HSE06 predicts that La3CePt16In4 (P-43m) (remark: doubtful: it includes the strain energy of another functional's geometry) has a formation energy of -1.0 eV/atom.
SevenNet-l3i5 (machine-learned potential) gives TiNi2Al (Fm-3m, No. 225) a formation energy of -0.7 eV/atom.
HSE06 gives YMnAu4 (P4/mmm, No. 123) (remark: doubtful: it includes the strain energy of another functional's geometry) a formation energy of -0.6 eV/atom.
SevenNet-0 (machine-learned potential) predicts that TiNbTa4Ni2Al16 (Fmm2) has a formation energy of -0.4 eV/atom.
HSE06 gives Hf2TiO6 (P42/mnm, No. 136) a formation energy of -3.4 eV/atom.
rVV10 gives a sheet of GaAlSe3 (Cmc21) (1 layer) a formation energy of -0.6 eV/atom.
optPBE-vdW gives RbCdSbCl6 (P312, No. 149) a formation energy of -1.4 eV/atom.
rev-vdW-DF2 predicts that InSbSe (Cm) has a formation energy of -0.3 eV/atom.
MACE-MPA-0+D3(BJ) (machine-learned potential) gives an isolated sheet of Sn2ZnO3 (Pmmn, No. 59) (1-layer) a formation energy of -1.3 eV/atom.
OFR2 predicts that Ca3Mg4La (P4/mmm) (remark: doubtful: it includes the strain energy of another functional's geometry) has a formation energy of -0.1 eV/atom.
vdW-DF2 predicts that HfRe2S3Se2Te (Cm, No. 8) (remark: doubtful: it includes the strain energy of another functional's geometry) has a formation energy of -0.5 eV/atom.
GAM gives GdCo9Si2 (I41/amd, No. 141) (remark: doubtful: it includes the strain energy of another functional's geometry) a formation energy of -0.3 eV/atom.
rev-vdW-DF2 gives Pb2TeS (Pmmm, No. 47) a formation energy of -0.5 eV/atom.
HSE06 gives Mo2W6Cr (Immm, No. 71) a formation energy of 0.1 eV/atom.
PBEsol gives Ba2Pt6GeAs (R-3m, No. 166) a formation energy of -0.6 eV/atom.
r²SCAN+SOC gives Sc4SbTe4 (C2/m, No. 12) (remark: doubtful: it includes the strain energy of another functional's geometry) a formation energy of -1.4 eV/atom.
PBEsol predicts that InSeO3F (P21/m, No. 11) has a formation energy of -1.4 eV/atom.
PET-MAD-S 1.6 (machine-learned potential) predicts that Hf3ZrPd4Cu4In4 (P-43m) has a formation energy of -0.5 eV/atom.
HSE06 predicts that Fe5Ga3 (Cmmm) has a formation energy of -0.1 eV/atom.
r2SCAN gives Al3N2P (Cmc21, No. 36) a formation energy of -1.2 eV/atom.
PBEsol predicts that CdHgZn6Se8 (P-42m, No. 111) has a formation energy of -0.6 eV/atom.
PBEsol predicts that Zr3MoHf2Ta2C4N4 (C2/m, No. 12) has a formation energy of -1.2 eV/atom.
MACE-MPA-0 (machine-learned potential) gives Zr3N2 (R-3c, No. 167) a formation energy of -1.5 eV/atom.
r²SCAN+rVV10 gives Co4Pd3 (P3m1, No. 156) (remark: doubtful: it includes the strain energy of another functional's geometry) a formation energy of 0.1 eV/atom.